Within PBEsol, cubic AlAu<sub>2</sub>Li (space group Fm-3m) (with the lattice vectors of ZrAu<sub>2</sub>Al) is found to have a mean distance to the nearest neighbour of 2.847 Å and a mean distance from the Li site to its 8 nearest neighbours of 2.847 Å.
trigonal ordered TaSb<sub>0.5</sub>As<sub>0.25</sub>P<sub>0.25</sub> (space group P-3m1) (with the lattice vectors of Hf<sub>4</sub>Sb<sub>2</sub>AsP) was studied in r2SCAN, where its mean distance to the nearest neighbour equals 2.657 Å and its mean distance from the Ta site to its first shell of neighbours equals 2.694 Å.
Within r2SCAN+D3(BJ), Bi4Te3 (space group R-3m) (on the lattice of Sb4Te3) is found to have a mean distance to the nearest neighbour of 3.042 Å and a mean distance from the Bi site to its first shell of neighbours of 3.073 Å.
rhombohedral As<sub>2</sub>CaCu<sub>4</sub> (space group R-3m) (sheared by +1.2% between the [11-20] and [1-100] axes) was studied in r2SCAN, where its mean distance to the nearest neighbour equals 2.514 Å, its shortest distance from As to its first shell of neighbours equals 2.434 Å and its longest distance from As to its first shell of neighbours equals 2.449 Å.
WFe2Ni (space group P4/mmm) (+1.6% biaxial strain in the (001) plane, other dimensions held) was studied in PBEsol, where its mean distance to the nearest neighbour equals 2.540 Å, its shortest distance from Fe to its first shell of neighbours equals 2.540 Å and its longest distance from Fe to its first shell of neighbours equals 2.593 Å.
orthorhombic ordered SnS<sub>0.2</sub>Te<sub>0.8</sub> (space group Imm2) ((100) plane strained biaxially by +3%, remaining dimensions unchanged) was studied in r2SCAN, where its mean distance to the nearest neighbour equals 2.959 Å, its shortest distance from Sn to its first shell of neighbours equals 2.732 Å and its longest distance from Sn to its first shell of neighbours equals 3.816 Å.
NiAs-type IrSn ((11-20) plane strained biaxially by +1.5%, remaining dimensions unchanged) was studied in r2SCAN, where its mean distance to the nearest neighbour equals 2.727 Å, its shortest distance from Ir to its first shell of neighbours equals 2.727 Å and its longest distance from Ir to its first shell of neighbours equals 2.864 Å.
monoclinic AgF<sub>4</sub>Ni (space group P2<sub>1</sub>/c) (90° magnetic spiral) was studied in PBEsol, where its mean distance to the nearest neighbour equals 1.953 Å.
tetragonal Cu<sub>2</sub>NiSn (space group P4/mmm) (under uniaxial strain of -4.5% in the [110] direction, other dimensions fixed) was studied in r2SCAN, where its mean distance to the nearest neighbour equals 2.500 Å, its shortest distance from Ni to its first shell of neighbours equals 2.500 Å and its longest distance from Ni to its first shell of neighbours equals 2.669 Å.
Within r2SCAN, cubic FeGeHfRu (space group F-43m) (with the lattice vectors of TiRuFeGe) is found to have a mean distance to the nearest neighbour of 2.560 Å and a mean distance from the Hf site to its 8 nearest neighbours of 2.560 Å.
orthorhombic Lu<sub>3</sub>NbO<sub>7</sub> (space group Pnma) (with the lattice vectors of La<sub>3</sub>NbO<sub>7</sub>) was studied in PBEsol (remark: doubtful), where its mean distance to the nearest neighbour equals 2.083 Å.
Within rev-vdW-DF2, orthorhombic CrO<sub>3</sub>Si (space group Pmma) (120° magnetic spiral) is found to have a mean distance to the nearest neighbour of 1.712 Å.
Within PBEsol, tetragonal AlCsF<sub>4</sub> (space group P4/mbm) (with the lattice vectors of RbAlF<sub>4</sub>) is found to have a mean distance to the nearest neighbour of 1.976 Å and a mean distance from the Cs site to its 8 nearest neighbours of 2.915 Å.
Within r2SCAN, tetragonal Au<sub>4</sub>Ca<sub>5</sub>Ga (space group P4/mmm) (with the lattice vectors of Ca<sub>5</sub>Au<sub>4</sub>Mg) is found to have a mean distance to the nearest neighbour of 3.185 Å and a mean distance from the Ga site to its 14 nearest neighbours of 3.442 Å.
Within HSE06, hexagonal diamond Si (sheared by +1.5% between the [11-20] and [0001] axes) is found to have a mean distance to the nearest neighbour of 2.347 Å, a shortest distance from Si to its first shell of neighbours of 2.347 Å and a longest distance from Si to its first shell of neighbours of 2.369 Å.
monoclinic Fe<sub>2</sub>PdTe<sub>4</sub> (space group C2/m) (↑↑↓↓ spin order) was studied in PBEsol, where its mean distance to the nearest neighbour equals 2.576 Å.
rhombohedral Hg<sub>3</sub>Mn<sub>4</sub>S<sub>3</sub>Te<sub>4</sub> (space group R3m) (with the lattice vectors of Hg<sub>3</sub>Zn<sub>4</sub>S<sub>3</sub>Te<sub>4</sub>) was studied in r2SCAN, where its mean distance to the nearest neighbour equals 2.551 Å and its mean distance from the Mn site to its 4 nearest neighbours equals 2.575 Å.
Within r2SCAN, tetragonal ordered Cs<sub>0.25</sub>Rb<sub>0.25</sub>K<sub>0.5</sub>SrBi (space group I4mm) ((001) plane strained biaxially by +1.6%, remaining dimensions unchanged) is found to have a mean distance to the nearest neighbour of 3.496 Å, a shortest distance from K to its first shell of neighbours of 3.666 Å and a longest distance from K to its first shell of neighbours of 3.666 Å.
cubic NbPt<sub>2</sub> (space group Fd-3m) (with the lattice vectors of NbNi<sub>2</sub>) was studied in r2SCAN, where its mean distance to the nearest neighbour equals 2.516 Å and its mean distance from the Pt site to its 6 nearest neighbours equals 2.380 Å.
orthorhombic GePbSe<sub>4</sub>Sr (space group Ama2) (sheared by +1.2% between the [100] and [010] axes) was studied in r2SCAN, where its mean distance to the nearest neighbour equals 2.547 Å, its shortest distance from Se to its first shell of neighbours equals 2.364 Å and its longest distance from Se to its first shell of neighbours equals 2.377 Å.
TiV2W (space group Immm) (-3% biaxial strain in the (100) plane, other dimensions held) was studied in r2SCAN, where its mean distance to the nearest neighbour equals 2.565 Å, its shortest distance from Ti to its first shell of neighbours equals 2.647 Å and its longest distance from Ti to its first shell of neighbours equals 3.098 Å.
WIr2 (space group C2/m) (on the lattice of WCo2) was studied in r2SCAN, where its mean distance to the nearest neighbour equals 2.532 Å and its mean distance from the Ir site to its 12 nearest neighbours equals 2.560 Å.
Within r2SCAN, cubic NNbTi<sub>3</sub> (space group Pm-3m) (with the lattice vectors of Hf<sub>3</sub>NbN) is found to have a mean distance to the nearest neighbour of 2.402 Å and a mean distance from the Ti site to its 2 nearest neighbours of 2.218 Å.
Within r2SCAN, half-Heusler CuMgSb ((001) plane strained biaxially by +3%, remaining dimensions unchanged) is found to have a mean distance to the nearest neighbour of 2.732 Å, a shortest distance from Sb to its first shell of neighbours of 2.732 Å and a longest distance from Sb to its first shell of neighbours of 2.732 Å.
monoclinic O<sub>8</sub>S<sub>2</sub>Zr (space group C2/m) (with the lattice vectors of PtS<sub>2</sub>O<sub>8</sub>) was studied in r2SCAN+rVV10, where its mean distance to the nearest neighbour equals 1.520 Å and its mean distance from the Zr site to its 6 nearest neighbours equals 2.102 Å.
orthorhombic HfScTi<sub>5</sub>Y (space group Amm2) (with the lattice vectors of ScHfZrTi<sub>5</sub>) was studied in r2SCAN, where its mean distance to the nearest neighbour equals 2.914 Å and its mean distance from the Y site to its 12 nearest neighbours equals 3.052 Å.
orthorhombic La<sub>4</sub>O<sub>8</sub>Pt (space group Cmmm) (with the lattice vectors of La<sub>4</sub>NiO<sub>8</sub>) was studied in HSE06, where its mean distance to the nearest neighbour equals 2.126 Å and its mean distance from the Pt site to its 6 nearest neighbours equals 1.977 Å.
RuNiSi (space group P4/nmm) (on the lattice of PtNiSi) was studied in r2SCAN, where its mean distance to the nearest neighbour equals 2.351 Å and its mean distance from the Ru site to its 13 nearest neighbours equals 2.774 Å.
cubic H<sub>6</sub>NaRuSc (space group F-43m) (with the lattice vectors of NaLaRuH<sub>6</sub>) was studied in PBEsol, where its mean distance to the nearest neighbour equals 1.898 Å and its mean distance from the Sc site to its 12 nearest neighbours equals 2.553 Å.
Within r2SCAN, trigonal CNb<sub>2</sub> (space group P-3m1) (sheared by +3.6% between the [1-100] and [11-20] axes) is found to have a mean distance to the nearest neighbour of 2.173 Å, a shortest distance from Nb to its first shell of neighbours of 2.173 Å and a longest distance from Nb to its first shell of neighbours of 2.223 Å.
Within r2SCAN, triclinic As<sub>3</sub>B<sub>4</sub>GaPSb (space group P1) ((100) plane strained biaxially by +2%, remaining dimensions unchanged) is found to have a mean distance to the nearest neighbour of 2.116 Å, a shortest distance from Sb to its first shell of neighbours of 2.303 Å and a longest distance from Sb to its first shell of neighbours of 2.330 Å.
Within r2SCAN, tetragonal ordered Mg<sub>0.5</sub>Cd<sub>0.5</sub>Zn<sub>2</sub>Rh<sub>4</sub>Sn (space group I4/mmm) (with the lattice vectors of MgCdRh<sub>8</sub>Zn<sub>4</sub>Ge<sub>2</sub>) is found to have a mean distance to the nearest neighbour of 2.610 Å and a mean distance from the Sn site to its 8 nearest neighbours of 2.616 Å.